Formula  Space group  System  Functional  Remark  Result
(100)-oriented tetragonal Ba1 P1 Pd1 surface  I41md  10.9 Å thick layer  r2SCAN meta-GGA  -  calculated VBM–CBM gap 0.00 eV
orthorhombic Br2 I1 Ti1  Ama2  -  rVV10  -  density of electronic states g(E) within roughly 0.4 eV on either side of the Fermi level 1.064 states/eV per atom; spin polarization around the Fermi energy 17.91 %; highest spin magnetic moment among all atomic sites 0.118 μB
(100)-oriented tetragonal Bi2 Cu1 U1 surface  P4/nmm  9.0 Å thick layer  PET-OMat-S (machine-learned potential)  not the ground state  surface energy per unit area 0.68 J/m2
Pt2CuIn4  R-3m  (11-20) surface, 4.3 Å film  r2SCAN+SOC  -  density of electronic states g(E) within roughly 0.2 eV on either side of the Fermi level 0.561 states/eV per atom
Cu2GeSTeSe  P1  -  PET-OMat-S (machine-learned potential)  -  mean atomic volume 22.7 Å^3/atom
monoclinic Cd2 Hg1 S3 Se3 Zn3  Cm  -  r2SCAN meta-GGA  -  directionally averaged hole effective mass (harmonic mean) 0.286 mₑ; median energy of optical transitions 5.761 eV; energy of mixing ΔE_mix (reference states: Cd2Hg4S3Se3 and Cd2Zn4S3Se3, both in space group Cm) 4.039 meV atom⁻¹
Ga5P2AsSb2  Imm2  (100) surface, 8.1 Å film  MACE-MPA-0 (machine-learned potential)  -  surface energy per unit area 0.49 J/m2
tetragonal Ba3 O7 Sn2  I4/mmm  Fe at the Sn position, substituted fraction x = 1/4  LDA+U  -  total magnetic moment per cell 3.999 μB; highest spin magnetic moment among all atomic sites 3.640 μB
(100)-oriented tetragonal In1 Np2 Pt2 surface  P4/mbm  3.8 Å thick layer  GGA-PBEsol  not the ground state  mean nearest-neighbor separation 2.741 Å; slab thickness d between the centres of the outermost atoms 2.179 Å; min. internuclear distance 2.726 Å
(11-20)-oriented hexagonal Sb1 Sc2 Se1 surface  P-6m2  7.9 Å thick layer  r2SCAN+SOC  -  electron work function 3.93 eV
Rh2Pt4In3Sn5  Pm  -  HSE06 hybrid DFT  -  calculated VBM–CBM gap 0.00 eV
Zn4SSeTe2  Pmm2  neutral Te-on-Zn antisite (next to 2 Se and 2 Te), 32-atom cell, from the pure elements  r2SCAN meta-GGA  -  defect formation energy 3.60 eV
(110)-oriented tetragonal Ru3 Si2 Zn1 surface  P4/mmm  8.2 Å thick layer  MS-PBEl  doubtful: it includes the strain energy of another functional's geometry  surface energy per unit area 2.14 J/m2
B2 PdCu  Pm-3m  Be substituting for Cu, 1 in 16  r2SCAN meta-GGA  -  substitutional energy -1.08 eV
Na3LiO4  Cm  -  TASK  -  calculated VBM–CBM gap 3.91 eV
TiSi2-type RuAl2  -  Ga at the Al position, substituted fraction x = 1/32  HSE06 hybrid DFT  -  substitutional energy 0.44 eV